With RPBE ΔSCF on r²SCAN+rVV10 geometries, we obtain for an O atom (bonded to C, and to Ru of the surface) of intact adsorbed EtCOOH on Ru(0001), with a quarter layer of O in hcp hollows (2×2) (coverage 0.99 per nm²) (remark: not checked against measurements) a core-level O 1s binding-energy shift (relative to O bonded to C in gaseous EtCOOH, after adding the adsorbate-free surface's work function) of -0.90 eV.

Calculations on the reaction H* + H* → H2(g) (recombinative desorption) at neighbouring atoms of two dimers in one row (Si-H and Si-H) on otherwise adsorbate-free Si(001) 2×1 surface with one C atom in the subsurface directly under the adsorption site (periodic surface cell, 2.36 nm²) with RPBE//r²SCAN+rVV10 (remark: r2SCAN+rVV10 missed its lab check on barriers; a bare dimer is flat rather than buckled in some state; a state with two lone dangling bonds may have a lower, spin-polarized form) yield a barrier height of 2.52 eV and a reverse activation energy from the adsorbed products of 0.53 eV.

With r²SCAN+rVV10, we obtain for the reaction SiH3(g) + Cl* → SiH3Cl(g) (abstraction by a radical) at a surface Si atom that is rebonded to a step on Si(001)-(2×1)-Cl surface with SB steps (rebonded) (periodic surface cell, 4.73 nm²) (remark: not checked against measurements; an electron probably moves on adsorption; the surface has already gained unpaired spins) an adsorption energy of the reactant before it reacts (negative values mean binding) of -0.75 eV.

With a mean-field microkinetic model on rev-vdW-DF2 (worse than guessing on published processes), we obtain for W(CO)6/Si2H6 thermal ALD of WSi2 (W(CO)6 dosed first) on Si-terminated t-WSi2(112) (t = tetragonal) (doses: 10 Pa for 2 s then 100 Pa for 10 s, with 5 s purges) (remark: this model missed its lab check; growth from the precursor alone may be false; the model has no sink for the precursor's carbon, so any that stays limits growth; saturation is unsure, as dense layers rebuild the surface; unlimited, CVD-like growth from an endless supply of gas) a net growth per cycle of silicon at a deposition temperature of 400 °C of 56 atoms/nm² and a net growth per cycle of tungsten at a deposition temperature of 400 °C of 28 atoms/nm².

With r²SCAN+rVV10, we obtain for a surface Si atom (bonded to 4 O, and to C of the adsorbate; 1.5 Å below the adsorbate-free surface's top heavy atom) beside intact adsorbed 1,3-dimethylimidazol-2-ylidene on dehydrated a-SiO2 (strained, exposed Si sites, 1.4 free OH nm⁻²) (0.69 nm⁻² coverage) (remark: one small patch, and a learned potential made the glass; the surface is metastable, as it has a lower form) a minimum Si–O bond length of 1.71 Å, a longest Si-O bond distance of 1.77 Å and an interatomic distance of the Si-C bond (substrate to adsorbate) of 1.91 Å.

Calculations on an O atom (bonded to 2 In and 2 Zn; 2.79 Å from the defect) at an O vacancy holding one H (charge -1; as H on metal; the missing O was bonded to 2 In and 1 Ga; nearest metals Ga at 1.7 Å, In at 1.9 Å, Ga at 3.3 Å, Zn at 3.6 Å and In at 3.7 Å) in amorphous InGaZnO4 of low density (4.75 g/cm³) with HSE06 on r²SCAN geometries (remark: such values missed their lab check; a learned potential made the glass; it may ionize in a larger cell; metals trap two of the electrons, and in HSE06 such forms are almost never as stable as charge +1; the sign means little, as η is near 1) yield a nuclear quadrupole coupling constant C_Q of ¹⁷O of -2.86 MHz.

Calculations on the reaction RhO(MeCp)* → RhO* + (MeCp)* on Rh(211) with harmonic transition-state theory on RPBE//rev-vdW-DF2 yield a decadic logarithm of the forward rate coefficient in s⁻¹ at 200 °C of -0.4, a decadic logarithm of the forward rate coefficient in s⁻¹ at 300 °C of 1.8, a decadic logarithm of the forward rate coefficient in s⁻¹ at 400 °C of 3.4 and a log10(k_rev/s⁻¹) at 300 °C, per site at unit coverages of -3.0.

Calculations on the tetragonal P42/nmc phase of HfO2 with La (3.12% of cation sites) and Gd (3.12% of cation sites), charge-balanced by vacancies on 1.56% of the O sublattice (relaxed lattice parameters and positions (zero stress), one Hf30LaGdO63 SQS, no configurational averaging) with DFT-PBEsol (remark: the same calculation in r2SCAN+rVV10 missed its lab check; the tetragonal cell is distorted, and is tetragonal only on average) yield an energy referenced to the polar Pca21 structure of 18.1 meV per formula unit.